Simulation summary

When hexagonal C(0001)/Zn₂PN₃(100) is calculated with r2SCAN+rVV10 (remark: this method failed a lab check: work of separation), the work of separation is 0.338 J/m².

When rhombohedral Ga₂O₃(01-12)/monoclinic BiVO₄(010) is calculated with r2SCAN+rVV10, the work of separation is 1.84 J/m², the shortest distance across is 1.96 Å and the interface dipole is -0.673 eV.

We ran r2SCAN+rVV10 on AgAlO₂(10-10)/CuFeO₂(01-12) and found that its work of separation is 1.22 J/m², its shortest distance across is 2.03 Å and its interface dipole is -0.356 eV.

We ran r2SCAN+rVV10 on monoclinic HfZrO₄(001) [ferroelectric hafnia (100)]/CdCN₂(01-12) and found that its work of separation is 0.995 J/m², its shortest distance across is 2.16 Å and its interface dipole is 0.920 eV.

When Pd(100)/NbO(100) is calculated with r2SCAN+rVV10, the work of separation is 4.72 J/m², the shortest distance across is 2.43 Å and the contact potential is 1.74 eV.

We ran r2SCAN+rVV10 on AgCuS(110)/cubic LaAlO₃(110), lattice match 2 and found that its work of separation is 0.739 J/m², its shortest distance across is 1.95 Å and its interface dipole is 1.20 eV.

When CaMg₂As₂(0001)/MgI₂(0001) is calculated with r2SCAN+rVV10, the work of separation is 0.266 J/m², the shortest distance across is 3.18 Å and the interface dipole is 0.696 eV.

When BiNbO₄(100)/Ca₂AsI(10-14) is calculated with r2SCAN+rVV10, the work of separation is 1.19 J/m², the shortest distance across is 2.21 Å and the interface dipole is 0.749 eV.